Simulation summary

Q: What does DFT-r2SCAN give for a Ba substitutional on Hf paired with a Si substitutional on Hf in baddeleyite-type hafnium oxide (most favourable atomic arrangement for each defect charge) (remark: not checked against measurements)?
A: The P_min (q = -2, EF at VBM), lowest principal value of the elastic dipole tensor Pij (P > 0 for expansion) is 1.2 eV, the P2 (principal elastic dipole components ordered P1 ≤ P2 ≤ P3, positive = expansive), q = -2, EF = E_VBM is 12.1 eV and the highest elastic dipole principal value for the defect with charge -2, Fermi level at the top of the valence band (expansion positive) is 32.1 eV.